Simulation summary

| Compound | Space group | Theory | Result |
|---|---|---|---|
| Ac2MgHfS6 | P2_1/c | r2SCAN+rVV10 | incompressibility 77 GPa |
| AlSI | Pca2_1 | HSE06+D3 | computed band gap 3.97 eV |